Computed values

## TaCu2 (space group #191), (11-20) face, 10.5 Å film
GGA-PBEsol results
surface energy: 2.53 J/m²